[r²SCAN] Co4Al3Si [P4/mmm], at 5 GPa: density of states within about 0.2 eV of the Fermi energy = 0.296 states/eV per atom, spin polarization near the Fermi level = 57.69 %, maximum spin magnetic moment on a single atom = 0.709 Bohr magnetons, orbital moment of the most magnetic element = 0.007 Bohr magnetons
[r²SCAN+rVV10] Mn2Co3NiAu2N [Fmm2], -1.5% biaxial strain in the (001) plane: density of states within about 0.2 eV of the Fermi energy = 0.548 states/eV per atom, spin polarization near the Fermi level = -24.66 %, maximum spin magnetic moment on a single atom = 3.317 Bohr magnetons
[WC] A15 niobium-tin [Pm-3n]: density of states within about 0.2 eV of the Fermi energy = 1.496 states/eV per atom
[vdW-DF2] Co2CuIn2 intermetallic [I4/mmm]: density of states within about 0.2 eV of the Fermi energy = 0.923 states/eV per atom, spin polarization near the Fermi level = -61.69 %, maximum spin magnetic moment on a single atom = 1.385 Bohr magnetons
[LAK] NbPt5Pd2 [I4/mmm]: density of states within about 0.2 eV of the Fermi energy = 0.879 states/eV per atom
[HSE06] MnVSe3 (manganese vanadium selenide) [P2_1/m]: density of states within about 0.2 eV of the Fermi energy = 0.095 states/eV per atom, maximum spin magnetic moment on a single atom = 4.021 Bohr magnetons
[HSEsol] Ti2WAl2 intermetallic [C2/m], +2.4% (001) biaxial strain, out-of-plane dimension fixed: density of states within about 0.2 eV of the Fermi energy = 0.450 states/eV per atom, E(ε) − E(0) = 18.82 meV per atom, average in-plane stress (tensile positive) = 7.597 GPa
[vdW-DF3-opt1] Ag4CuIn3 intermetallic [P3m1], (11-20) plane strained biaxially by +1.6%: density of states within about 0.2 eV of the Fermi energy = 0.296 states/eV per atom
[HSE12s] BaZnSb2 [P4/nmm], +2.4% biaxial strain in the (001) plane, other dimensions held (remark: doubtful): density of states within about 0.2 eV of the Fermi energy = 0.117 states/eV per atom
[WC] CrVMoN3 (chromium vanadium molybdenum nitride) [P3m1] (remark: doubtful): density of states within about 0.2 eV of the Fermi energy = 0.520 states/eV per atom, spin polarization near the Fermi level = -30.45 %, maximum spin magnetic moment on a single atom = 1.801 Bohr magnetons
[PBEsol] CeIr3B (cerium iridium boride) [Pm-3m], (001) plane strained biaxially by -0.8% (remark: doubtful): density of states within about 0.2 eV of the Fermi energy = 1.666 states/eV per atom
[r²SCAN+SOC] Pt2In [P63/mmc]: density of states within about 0.2 eV of the Fermi energy = 0.289 states/eV per atom